Calculated properties

[harmonic transition-state theory on rev-vdW-DF2] surface reaction CH2C(C)C(C)CH2O_ads → CH2C(C)C(C)CH2_ads + O_ads on Ru(0001) with 11.8 × 10¹⁴ cm⁻² of preadsorbed O, surface cell area 1.02 nm² (remark: this method missed its lab check on clean surfaces' barriers): log10 of the rate constant of the forward reaction in s⁻¹ at 200 °C = 6.2, log10 of the rate constant of the forward reaction in s⁻¹ at 300 °C = 7.5, log10 of the rate constant of the forward reaction in s⁻¹ at 400 °C = 8.4, log10(k_rev/s⁻¹) at 300 °C, per site at unit coverages = -1.7